Calculated properties

At the mBEEF level, CdPbSe2 (C2/m, No. 12) (remark: doubtful: it includes the strain energy of another functional's geometry) shows a mixing enthalpy with respect to Fm-3m PbSe and Fm-3m CdSe of 10.30 meV/atom. According to DFT-LDA, Cd3PbSe4 (Pm-3m, No. 221) (remark: doubtful: it includes the strain energy of another functional's geometry) has a mixing enthalpy with respect to Fm-3m PbSe and Fm-3m CdSe of 39.12 meV/atom.